First-principles data

Crystal, Symmetry, System, Method, Remark, Result
interstitial O in amorphous InGaZnO4 of low density (5.24 g/cm³), -, "at a site where it rests at charge 0 as a peroxide ion, with O bonded to Ga at 1.94 Å, Ga at 1.97 Å, and O bonded to Zn at 1.97 Å, In at 2.34 Å, Fermi level at the conduction band minimum, against ½O2", DD-PBE0, "a learned potential made the glass; not checked against measurements, and a related check on crystals missed; one site in one model", defect formation energy E^f[X^q] for q = 0 0.96 eV
clean p(2×2)-reconstructed Si₀.₅Ge₀.₅(100) surface with asymmetric dimers, -, "C atom (bonded to H, N and C; one of 2 alike) of intact adsorbed pyridine, areal coverage of 0.82 per square nanometer", r²SCAN on r²SCAN+rVV10 geometries, "one random arrangement of the alloy; less sure, as electrons probably drifted into a level that the hole pulls down", "net Bader charge of the core-ionized carbon atom, core-hole charge included -0.75 e; ΔN_Bader of the adsorbate (core-hole state minus ground state, overestimates charge transfer) 0.54"
gas-phase reaction Si(CH3)3(OCH3) + Si(OH)(NH2)3 → Si(CH3)3(OSi(NH2)3) + CH3OH, -, second reactant: a molecular model of a silanol on nitride; surface modeled: silicon nitride, ωB97X-D3(BJ), -, "entropy of activation at 298 K with respect to the free reactants (singlet channel, 1 bar standard state) -205.5 J/(mol K); ZPE(TS) − ΣZPE(isolated reactants) for the singlet path 1.7 kJ mol⁻¹"
one K adatom on free-standing 1L 1H-MoS₂ with one substitutional Re (Re_Mo), -, -, rev-vdW-DF2 on r²SCAN+rVV10 geometries, the same calculation in r2SCAN+rVV10 missed its lab check, "−ΔE_ads at the most stable site, relative to the free atom 1.88 eV; energy of the transition state for crossing the sheet, with the free atom as zero 8.11 eV; most favourable site energy, adatom on the perfect sheet taken as zero -0.26 eV; energy change from an adatom on the pristine sheet to the transition state for crossing the sheet 9.73 eV"
cyclo-CH₂CH₂CH₂CHCH₂CH₂CHCH adsorption structure on Cu(111), -, -, rev-vdW-DF2, this method missed its lab check, formation energy referenced to gas-phase CH₄ and H₂ 7.39 eV
CsCl-type NiAl(110) with 6.9 O/nm² at its interface with another CsCl-type NiAl(110), -, "sequence from the lowest layer up, close-packed atomic rows parallel to each other", r²SCAN + Landauer transport, this method missed its lab check on sharp joins of pure metals; an idealized interface, area-specific resistance 1.76 fΩ m²; mean electron reflection probability 64.4 %; G/A (Landauer) 0.3657 ×10¹⁵ S/m²
3-monolayer-thick WSe₂ film stacked AbA/BcB/AbA, -, "stacking order: bottom → top, anions: uppercase", HSE06 on r²SCAN+rVV10 geometries, not checked against measurements, atom-averaged electrostatic potential of layer 2 minus that of layer 1 (counting from the bottom) -35.8 mV; atom-averaged electrostatic potential of layer 3 minus that of layer 2 (counting from the bottom) 35.8 mV
Ba, Im3̄m, -, r²SCAN + Boltzmann transport with electron-phonon scattering, the structure isn't fully relaxed, resistivity due to electron-phonon scattering at 295 K 24.5 micro-ohm cm; EMFP at 295 K (ρλ product / phonon-limited resistivity) 10.4 nm
"Si(100)-(2×1), with one OH and one H on each dimer, and every OH on the same side of the row", -, "Cl atom (bonded to Si of the surface) of reacted SiHCl3 (split into Cl2H2OSi (with OH from the slab, with no bond to the surface) and Cl (on Si)), coverage 0.85 per nm²", HSE06 ΔSCF on r²SCAN+rVV10 geometries, not checked against measurements; other products may be lower, Cl 2p3/2 core-level shift (CLS) from the line of Cl bound to Si in gas-phase SiHCl₃ -3.03 eV
4H-SiC, P63mc, "Mg on Si's site next to N on C's site, 4H polytype, charge -1, Cs symmetry, local vibrational mode: the 2nd highest of 2, in a phonon gap", PBEsol at r²SCAN's lattice, "its lab check passed, but had no case like this", ω_harm 703 cm^-1
charge-compensated Gd-doped tetragonal Hf₀.₅Zr₀.₅O₂ (P42/nmc) with Gd on 12.5% of cation sites and vacancies on 3.12% of O sites, -, "fully relaxed, single Hf₁₄Zr₁₄Gd₄O₆₂ SQS", HSE06 on r²SCAN+rVV10 geometries, "not checked against measurements; the tetragonal cell is distorted, and is tetragonal only on average; nearer to cubic than to tetragonal; 4f levels left out", "highest occupied state relative to that of the ferroelectric Pca2_1 phase (anion alignment) -0.01 eV; conduction band edge relative to that of the polar Pca21 phase, with levels aligned at the anions 0.31 eV"
reaction CF₃CF₂CHF₂(g) + e⁻ → C₂F₅(g) + CHF₂⁺(g) + 2e⁻, -, "parent molecule: 1,1,1,2,2,3,3-heptafluoropropane", r²SCAN-D4//ωB97X-D3(BJ), -, 0 K thermochemical threshold energy 12.36 eV